We ran DFT (LDA) on magnesium cadmium zinc selenide (MgCd2ZnSe4) (space group P-42m, #111) (remark: doubtful: it includes the strain energy of another functional's geometry) and found that its formation energy is -0.7 eV per atom.